First-principles data

Within ωB97M-V//ωB97X-D3(BJ), the gas-phase W(CH3)6···AlCl3 adduct formed prior to ligand exchange to W(CH3)5Cl and Al(CH3)Cl2 (2S+1 = 1) (remark: not checked against measurements) is found to have a H − H(separated reactants) at 298 K of -52.5 kJ mol⁻¹.
Within r²SCAN ΔSCF on r²SCAN+rVV10 geometries, an N atom (bonded to 2 C and Hf, and to Zr of the surface; one of 2 alike) of intact adsorbed Hf(NMe2)4 on hydroxylated (-111) face of monoclinic-phase ZrO<sub>2</sub> bearing 4.5 bridging OH groups per square nanometer (adsorbate coverage of 0.75 per nm²) (remark: not checked against measurements; a bond of the surface opens) is found to have a N 1s BE shift from N attached to 2 C and one Hf in TDMAHf vapor of -0.55 eV, an initial-state contribution to the N 1s core-level shift relative to N bonded to 2 C and Hf in gas-phase Hf(NMe2)4 of 0.65 eV and an electronic relaxation contribution to the nitrogen 1s core-electron binding energy shift relative to N bound to 2 C and Hf in gas-phase Hf[N(CH3)2]4 of -1.20 eV.
an O dangling bond (backed by one Si) with added F near the interface of SiO2 on Si(001) (model 2) (at a depth of 3.8 Å in amorphous SiO<sub>2</sub> from interface 2) was studied in HISS (remark: one site in one model; one charge is only metastable; a lower structure may be missing; the passivant doesn't stay bonded at the defect; the defect moves or rebonds away from this site; its depth differs with its charge; the same calculation in HSE06 missed its lab check), where its (-1/-2) charge transition level above the Si VBM equals 1.58 eV.
Within DFT-HSE06, the silicon–vacancy complex (SiGa–VGa) in zinc-blende gallium phosphide (charge 0, spin 1, about Cs symmetry, nucleus: Ga with 4 P at 2.35 to 2.38 Å, 2.35 Å from the atom with the most spin, mean of 2 alike) (remark: the isotropic part lacks core polarization) is found to have a principal value of A(⁶⁹Ga) closest to zero of -20.6 MHz, a ⁶⁹Ga A-tensor eigenvalue of intermediate magnitude of -25.2 MHz and a largest-magnitude principal value of the ⁶⁹Ga hyperfine tensor of -26.8 MHz.
Within r²SCAN with a full core hole, an O atom (neighbours Zn at 1.95 Å (which has 5 O), Zn at 2.04 Å (5 O), In at 2.18 Å (5 O), In at 2.24 Å (6 O)) in amorphous indium zinc oxide with an atomic In:Zn ratio of 5:1 (sample from quench run 5, no defects, structurally rearranged to lower energy, line broadening of 1 eV, absolute energy scale set by the measured peak of ZnO) (remark: not checked against measurements; a learned potential made the glass) is found to have a X-ray absorption cross-section σ at O K-edge peak 1 of 3 of 1.29 Mb, an O K-edge absorption cross section at the 2nd of 3 peaks of 0.91 Mb and an O K-edge absorption cross section at the 3rd of 3 peaks of 0.35 Mb.
Within HISS + transition-state theory with r²SCAN prefactors, V_O in amorphous Sn-Zn-O (Sn:Zn = 2:1 at. ratio) (per-site values, averaged) (remark: a learned potential made the glass; not checked against measurements; only 4 of 12 sites gave a value; in r2SCAN it would probably ionise first at most sites; a larger cell would probably lower r2SCAN's barrier at most sites) is found to have a common logarithm of the vacancy jump frequency in s⁻¹ over the lowest barrier, charge state 0, at 100 °C of -23.3, a common logarithm of the vacancy jump frequency in s⁻¹ over the lowest barrier, charge state 0, at 250 °C of -12.5 and a common logarithm of the vacancy jump frequency in s⁻¹ over the lowest barrier, charge state 0, at 400 °C of -6.4.
HF-induced splitting of Ga(OH)<sub>2</sub>(H<sub>2</sub>O)-OGa(OH)<sub>2</sub>(H<sub>2</sub>O) (Ga<sub>2</sub>O<sub>3</sub> model cluster) at its Ga–O bond with H<sub>3</sub>O⁺ as co-reactant under aqueous conditions (3 additional explicit water molecules, 1 M preassociated etchant, incoming ligand binds to the metal first) was studied in LC-ωPBE-D3(BJ)/SMD//B3LYP-D4 (remark: this method missed its lab check; includes the metal's uptake of water; the metal may hold too few waters; forms with a further bridge, which can be much lower, were left out), where its ΔG<sub>RC</sub> relative to isolated reactants (T = 25 °C) equals -45.0 kJ mol⁻¹, its Gibbs free energy change at 25 °C from the separated reactants to transition state 1 (Ga-F bond-forming step) equals -25.1 kJ mol⁻¹ and its G<sub>rel</sub> of the product complex (25 °C, reference: infinitely separated reactants) equals -57.9 kJ mol⁻¹.
Within DFT-HSE06, scandium substituting for tin (ScSn) in rutile tin dioxide (total magnetic moment 2 μB for q = +1 and 1 μB for q = 0) (remark: such energies were too low in their lab check) is found to have a vertical emission energy for radiative electron capture at charge state +1 of 1.26 eV and a vertical optical ionization energy, hole to the valence band, initial charge state +1 of 1.60 eV.